We ran r²SCAN+rVV10 on P21/m PbTi3O7(001) on P63/mmc MoS2(0001) and found that its work of separation is 0.31 J/m², its shortest distance across is 3.09 Å and its interface dipole is -0.18 eV.
When CoSi(100)/B4C(010) is calculated with r²SCAN+rVV10 (remark: this method failed a lab check: work of separation), the work of separation is 3.11 J/m².
We ran r²SCAN+rVV10 on bilayer Bi3Se4 (remark: this method failed a lab check: work of separation) and found that its work of separation is 0.312 J/m².
We ran r²SCAN+rVV10 on hexagonal BN(0001)/Ba2HfS4(101) and found that its work of separation is 0.37 J/m², its shortest distance across is 2.99 Å and its interface dipole is 0.04 eV.